compound & symmetry & functional & result \\
\hline
Ti2ON & P4/mmm, tetragonal & r2SCAN & bulk modulus B0 255 GPa \\
ZrNi4Cd & F-43m, cubic & r2SCAN & volume per atom 13 Å3/atom \\